Na2Mn2(C2O4)(SO3)2·2H2O (C2/c)
functional: r2SCAN+U+rVV10
energy offset ΔE to the next same-spin valence band: 0.00 eV

Ca2Ni3PtAs4 (P-4m2)
functional: r2SCAN meta-GGA
total DOS at the Fermi energy calculated with SOC: 0.50 per eV per atom

ScBe5 intermetallic (P6/mmm)
functional: r2SCAN meta-GGA
reflection dip wavelength λ_dip: 480 nm
reflectance at the dip minimum: 41 %

Mg2SnF6 (magnesium tin fluoride) (P-31m)
functional: r2SCAN meta-GGA
r2SCAN band gap without spin-orbit coupling: 4.65 eV

C7H3AsF8N4S3 (P-1)
functional: r2SCAN+rVV10
shortest C–H bond length: 1.08 Å
shortest C–N bond length: 1.32 Å
shortest C–F bond length: 1.34 Å
nearest-neighbour C–C distance: 1.38 Å
shortest N–S bond length: 1.53 Å
shortest As–F bond length: 1.73 Å

La4Ir2S (C2/m)
functional: r2SCAN meta-GGA
interband part of Im ε(ω) at a photon energy of 0.5 eV: 38
interband part of Im ε(ω) at a photon energy of 0.75 eV: 26
interband part of Im ε(ω) at a photon energy of 1 eV: 28
interband part of Im ε(ω) at a photon energy of 1.25 eV: 17
interband part of Im ε(ω) at a photon energy of 1.5 eV: 11
interband part of Im ε(ω) at a photon energy of 2 eV: 6.5

Li3Ce2PaSe6 (C2/m)
functional: r2SCAN meta-GGA
ΔH_f: -1.77 eV per atom

La6NiOs2Br3 (lanthanum nickel osmium bromide) (C2/m)
functional: r2SCAN+rVV10
mean La Bader volume: 24.7 Å^3
mean Ni Bader volume: 26.8 Å^3
mean Os Bader volume: 32.2 Å^3
mean Br Bader volume: 35.6 Å^3